DFT results

formula; space group; system; theory; magnetic moment per atom [μ_B/atom]; experimental value
NaMnSb4; Pnma, No. 62; -; DFT-PBE; 0.5; -
CrFeCl3Br3; R3; -; DFT (LDA); 0.2; -
trirutile CoTa2O6; -; spins antiparallel between neighbouring (001) planes; revTPSS; 0.0; -
SmGd; P6_3/mmc, No. 194; -; DFT-PBEsol; 7.0; -
beta-FeB; -; -; DFT-PBEsol; 0.6; saturation moment per atom 0.56 μB (extrapolated to 0 K)
AgCuMn2Sb2; P-4m2, No. 115; biaxially strained by +1.5% in the (001) plane, cell otherwise fixed; DFT-PBEsol; 0.0; -
VRhAl; P-62m, No. 189; -; DFT-PBE; 0.0; -
PbBiFeTiO6; Imm2, No. 44; biaxial ε∥ = -0.5%, (100) plane; DFT-PBEsol; 0.5; -